Simulation summary

PET-OMat-S (machine-learned potential) predicts that InAu in Pm-3m has an energy relative to the P4/mmm structure of 1.93 meV/atom.
GLLB-SC predicts that ordered In0.75Ga0.25P in Amm2 has a mean electron mass of 0.10 electron masses.